DFT results

According to PBEsol, Mg2ZnGa2 [Fdd2] has a density ρ of 4.61 g cm⁻³ and a DOS at E_F of 0.37 per eV per atom.